[r2SCAN+D3(BJ)] B3N4Sb [Imm2, #44]: density of states N(E) averaged over approximately EF ± 0.2 eV = 0.196 states/eV per atom
[PBE] Hf2CSi [R-3m], +2% biaxial strain in the (0001) plane, other dimensions held (remark: doubtful: the k-mesh, or the interpolation on it, may be too coarse): density of states N(E) averaged over approximately EF ± 0.2 eV = 0.408 states/eV per atom, mean Fermi speed = 5.422 10⁵ m/s
[PBE] AlCu2Mo [P4/mmm, #123]: density of states N(E) averaged over approximately EF ± 0.2 eV = 0.293 states/eV per atom, mean Fermi speed = 6.335 10⁵ m/s
[SCAN] CNNbTa [Cm, #8]: density of states N(E) averaged over approximately EF ± 0.2 eV = 0.505 states/eV per atom, mean Fermi speed = 3.510 10⁵ m/s
[vdW-DF-C09] Heusler LuCu2In [Fm-3m]: density of states N(E) averaged over approximately EF ± 0.2 eV = 0.353 states/eV per atom, mean Fermi speed = 7.184 10⁵ m/s
[revTPSS] Ag7In3 [C2, #5]: density of states N(E) averaged over approximately EF ± 0.2 eV = 0.241 states/eV per atom
[r2SCAN] VH2 [Fm-3m], on the lattice of TiH2: density of states N(E) averaged over approximately EF ± 0.2 eV = 0.388 states/eV per atom, mean Fermi speed = 3.599 10⁵ m/s, electron spin polarization in an energy window around EF = 27.30 %, largest local magnetic moment (spin contribution) = 1.647 μB
[PBEsol] CoNi2Pd [Pmm2, #25], (010) biaxial strain, ε∥ = +2.4%, ε⊥ = 0: density of states N(E) averaged over approximately EF ± 0.2 eV = 1.496 states/eV per atom, mean Fermi speed = 2.002 10⁵ m/s, electron spin polarization in an energy window around EF = -79.10 %, largest local magnetic moment (spin contribution) = 1.856 μB, ⟨σ∥⟩ (tension positive) = 10.09 GPa